Calculated properties

hydroxylated (0001) surface of α-Al2O3 with a bridging OH density of 15.3 nm⁻², N atom (bonded to 3 C and Al) of intact adsorbed AlH3(NMe3), areal coverage of 0.73 per square nanometer by HSE06 ΔSCF on r2SCAN+rVV10 geometries (remark: its lab check passed, but had no case like this) => N 1s binding energy (referenced to the vacuum level of the adsorbate-free surface, calibrated to one measured line) 404.96 eV
amorphous InGaZnO4 of low density (4.75 g/cm³), O atom (neighbours Ga at 1.85 Å (which has 4 O), Zn at 1.94 Å (4 O), Zn at 2.00 Å (4 O)), defect-free, quenched sample 5, rearranged to a lower form, 1 eV broadening, energy scale calibrated to ZnO's measured peak by r2SCAN with half a core hole (remark: not checked against measurements; a learned potential made the glass) => peak absorption cross section at the oxygen K edge (1st peak out of 5) 0.99 Mb, O K-edge absorption cross section at the 2nd of 5 peaks 0.92 Mb, absolute height of the 3rd of 5 oxygen K-edge absorption peaks 0.93 Mb, maximum cross-section of the 4th of 5 peaks in the O K-edge absorption spectrum 0.64 Mb, maximum cross-section of the 5th of 5 peaks in the O K-edge absorption spectrum 0.51 Mb